{"compound": "F-43m BN (110)/Fm-3m Au (110) interface", "method": "r2SCAN+rVV10", "remark": "this method missed its lab check", "zero-frequency relative permittivity of the film in the normal direction": 7.14}
{"compound": "Fm-3m YH2 (111)/P63/mmc InGaO3 (0001) stack", "method": "r2SCAN+rVV10 with HSE06 band edges", "remark": "this method failed a lab check: a barrier's change between two metals on one substrate", "n-SBH [eV]": -0.45, "p-SBH [eV]": 3.74}
{"compound": "CuPd(110) on NbC(001) (rock salt structure)", "method": "r2SCAN+rVV10", "work of separation [J/m2]": 2.73, "metal–substrate work of adhesion Wa (not exceeding 2σ_metal) [J/m2]": 2.73, "wetting angle θ [°]": 67, "interfacial distance [angstrom]": 2.19}
{"compound": "F as an interstitial at the interface of GeO2 on Ge(111)", "system": "1.79×10¹⁴ per cm²", "method": "r2SCAN meta-GGA", "remark": "another sort of site lies lower; a nearly equal site gives another shift; includes band bending; an idealized interface; this method failed its lab check", "dopant-induced potential step at the GeO2/Ge interface (positive when GeO2 bands rise relative to Ge) [eV]": 0.45}
{"compound": "WC-terminated W2C (110) (ζ-Fe2N structure)/Ca (001) interface", "method": "r2SCAN+rVV10", "work of separation [J/m2]": 2.67, "metal–substrate work of adhesion Wa (not exceeding 2σ_metal) [J/m2]": 1.10, "wetting angle θ [°]": 0, "interfacial distance [angstrom]": 1.53}
{"compound": "IrSi on amorphous Al2O3", "method": "r2SCAN with HSE06 band edges", "remark": "a learned potential made the glass; doubtful", "p-SBH [eV]": 3.978}
{"compound": "Al (100)–monolayer PtSe2 interface", "method": "r2SCAN+rVV10 with HSE06 band edges", "remark": "this method failed a lab check: a barrier's change between two contacts, against spectra", "n-SBH [eV]": 0.939, "p-SBH [eV]": 0.802}
{"compound": "BP (001) covered by EuSi2", "method": "r2SCAN with HSE06 band edges", "remark": "this method failed a lab check: a barrier's change between two contacts on one III–V crystal; this method failed a lab check: a barrier's change between two nitrides or other such compounds on Si or Ge", "n-SBH [eV]": 1.31, "p-SBH [eV]": 0.64}
{"compound": "P63/mmc Hf(10-11) on Pm-3m SrZrO3(110)", "method": "r2SCAN+rVV10", "remark": "this method failed a lab check: work of separation", "work of separation [J/m2]": 2.24}
{"compound": "Ia-3 La2O3 (110)/Fm-3m PbS (110) interface", "method": "r2SCAN+rVV10", "work of separation [J/m2]": 0.98, "shortest distance across the interface [angstrom]": 2.23, "interface dipole potential step ΔV [eV]": -1.63}
{"compound": "Ru(0001) on Li3PO4(110) (lithiophosphate structure)", "method": "r2SCAN+rVV10", "remark": "this method failed a lab check: a work of adhesion's change between two substrates", "work of separation [J/m2]": 0.76, "metal–substrate work of adhesion Wa (not exceeding 2σ_metal) [J/m2]": 0.76, "wetting angle θ [°]": 140}
{"compound": "HfNi2Si2 on InP(110)", "method": "r2SCAN with HSE06 band edges", "remark": "this method failed its lab check", "n-SBH [eV]": 0.19, "p-SBH [eV]": 1.15}
{"compound": "amorphous Si1O1.22N0.52 on 4H-SiC", "method": "r2SCAN meta-GGA", "remark": "a learned potential made the glass", "volumetric mass density of the gate dielectric [g/cm^3]": 2.412, "high-frequency dielectric constant of the insulator": 2.592}
{"compound": "LiF (001) (rock salt structure)/Sn (100) interface", "method": "r2SCAN+rVV10 with HSE06 band edges", "n-SBH [eV]": 6.26}
{"compound": "amorphous Al0.9Ga0.1O1.5 on 4H-SiC", "method": "r2SCAN with hybrid band edges", "remark": "a learned potential made the glass; this method failed a lab check: barrier for electrons", "conduction band offset (barrier for electrons) [eV]": 0.46}
{"compound": "Pm-3n V3Si (111)/P63/mmc InGaO3 (0001) interface", "method": "r2SCAN+rVV10", "remark": "this method failed a lab check: work of separation", "work of separation [J/m2]": 3.78}